{"compound": "TlLaSe4", "space_group": "No. 125", "method": "DFT-HSE06", "theoretical band gap [eV]": 1.39}
{"compound": "InAcTe2", "space_group": "No. 225", "method": "DFT-r2SCAN", "formation energy [eV/atom]": -1.17}
{"compound": "LaTaO4", "space_group": "No. 15", "method": "DFT-HSE06", "formation energy [eV/atom]": -3.23}
{"compound": "Li3AuO3", "space_group": "No. 12", "method": "DFT-HSE06", "theoretical band gap [eV]": 3.77}
{"compound": "CsPbCl3", "space_group": "No. 140", "method": "DFT-HSE06", "theoretical band gap [eV]": 2.93}
{"compound": "GeO2", "space_group": "No. 22", "method": "DFT-PBE", "magnetic moment [μB/atom]": 0.00}
{"compound": "KVWCl6", "space_group": "No. 149", "method": "r2SCAN+U+rVV10", "volume [Å³/atom]": 26.9}
{"compound": "Li2(IO3)2(O2)", "space_group": "P1", "method": "DFT-PBEsol", "theoretical band gap [eV]": 1.47}